Simulation summary

We ran r²SCAN on a (110)-oriented surface of Tl2PbBi in P4mm, #99 and found that its surface energy per unit area is 0.30 J/m².
When Er3Pd4Al4 in Immm is calculated with r²SCAN (remark: 4f moments left out), the total magnetic moment per atom is 0.00 μB/atom.